Compound & Space group & Case & experiment & Functional & Remark & Result \\
\hline
CsNaS & P4/nmm & - & - & r2SCAN+rVV10 & - & theoretical smallest direct gap 3.07 eV \\
KMnZrF7 & Cmcm & - & - & r2SCAN+U & - & ΔH_f -3.58 eV per atom \\
HfHg & Pm-3m & - & - & r2SCAN & - & ΔH_f -0.04 eV per atom \\
Rb2CrSnCl6 & I4/m & - & - & r2SCAN+U+rVV10 & - & maximum local moment m_max 3.45 μB; magnetization 0.00 T; energy gain of the FM state over the most stable alternative spin configuration -3 meV per magnetic atom \\
Pa3Os2RhP3 & P3m1 & - & - & r2SCAN & - & crystal density 12.86 g cm⁻³; crystal binding energy relative to isolated atoms 6.74 eV per atom; density of states at the Fermi level 0.39 per eV per atom \\
YFe4Al8 & I4/mmm & - & - & r2SCAN & - & maximum local moment m_max 2.01 μB; magnetization 0.43 T; unsigned degree of spin polarisation at E_F 45 %; energy gain of the FM state over the most stable alternative spin configuration 5 meV per magnetic atom \\
MgZrF6 & R-3 & - & - & r2SCAN & - & theoretical smallest direct gap 7.71 eV \\
BiNbO4 & Cc & - & - & PBE & - & magnetic moment per atom 0.00 μ_B/atom \\
RbAlGe2O6 & C2/m & - & - & r2SCAN+rVV10 & - & mean atomic volume 14.1 A^3/atom \\
CaAl3GeS5 & P-3m1 & - & - & r2SCAN & - & mean atomic volume 22.7 A^3/atom \\
Ra2CdAs2 & Pnma & - & - & r2SCAN+rVV10 & - & mean atomic volume 35.1 A^3/atom \\
Rb2LiLaBr6 & Fm-3m & - & - & DD-r2SCANH with spin-orbit coupling & - & theoretical VBM–CBM gap 6.79 eV \\
CeTiO4 & I41/amd & - & - & PBE & - & mean atomic volume 14.3 A^3/atom \\
TaVCoB5 & Cmcm & compare: mixture & - & BEEF-vdW against the same mixture & - & E(compound) − E(competing-phase mixture) in BEEF-vdW 44 meV atom⁻¹ \\
Tl2PtSe2 & Pbam & - & - & HSE06 & - & theoretical smallest direct gap 1.22 eV \\
HgIBr & Pmmn & - & - & r2SCAN+D3 & - & magnetic moment per atom 0.00 μ_B/atom \\
GdGaAl & P-6m2 & - & - & r2SCAN & metallic, and in good metals electrons carry most of the heat & average sound velocity v_m 3.14 km/s; maximum sound velocity over all directions 5.26 km/s; lowest elastic wave velocity along any direction 2.26 km/s; polycrystalline acoustic impedance 30.4 MRayl; Cahill minimum thermal conductivity κ_min at 300 K 0.69 W/mK \\
K2AgBr3F & Amm2 & - & - & r2SCAN+rVV10 & - & crystal density 3.80 g cm⁻³; energy above the convex hull of competing phases 63 meV atom⁻¹; crystal binding energy relative to isolated atoms 2.99 eV per atom \\
Ta7Ni7B2P5 & Amm2 & compare: mixture & - & LDA against the same mixture & - & formation energy with respect to competing phases (LDA) 24 meV atom⁻¹ \\
KLi2Bi & Pmmn & - & - & HSE06 & - & ΔH_f -0.58 eV per atom \\
RuV(BO3)2 & R-3 & start: HSE06 & - & G0W0 from HSE06 & - & E_g (G0W0/HSE06) 2.67 eV; G0W0/HSE06 lowest spin-allowed direct bandgap 2.75 eV; energy separation between spin-up and spin-down conduction band minima from one-shot GW on HSE06 1.41 eV; valence band edge spin splitting (HSE06+G0W0) 0.51 eV \\
Cs2ThI3Cl3 & P21 & - & - & r2SCAN & - & crystal density 4.03 g cm⁻³; crystal binding energy relative to isolated atoms 3.73 eV per atom \\
LiGe2BN4 & Pc & - & - & r2SCAN & - & magnetic moment per atom 0.00 μ_B/atom \\
Rb2AgIrBr6 & I4/m & - & - & HSEsol & - & mean atomic volume 28.9 A^3/atom \\
SrBeCm2O5 & C2 & - & - & r2SCAN & - & crystal density 9.76 g cm⁻³; energy above the convex hull of competing phases 37 meV atom⁻¹; crystal binding energy relative to isolated atoms 6.28 eV per atom \\
Mg2Rh & I4/mmm & - & - & r2SCAN & - & crystal density 4.97 g cm⁻³; energy above the convex hull of competing phases -38 meV atom⁻¹; crystal binding energy relative to isolated atoms 3.38 eV per atom; density of states at the Fermi level 0.30 per eV per atom \\
fcc Al & - & - & density = 2.7 g/cm³ (fcc), cohesive energy = 324 kJ/mol (fcc, 0 K) & r2SCAN & - & crystal density 2.82 g cm⁻³; energy above the convex hull of competing phases 1 meV atom⁻¹; crystal binding energy relative to isolated atoms 3.59 eV per atom; density of states at the Fermi level 0.37 per eV per atom \\
Na2TlGaSe4 & I-4 & - & - & r2SCAN+rVV10 & - & magnetic moment per atom 0.00 μ_B/atom \\
Cs2TeAt4I2 & I4/mmm & - & - & HSE06 & - & theoretical VBM–CBM gap 1.19 eV \\
LuAsTe & Pnma & - & - & r2SCAN & - & mean atomic volume 24.2 A^3/atom \\
Lu3CuAu2In3 & P-62m & - & - & r2SCAN & - & bulk elastic modulus 97 GPa \\
FeGa2O3(PO4) & Cm & - & - & r2SCAN+U & - & magnetic moment per atom 0.00 μ_B/atom \\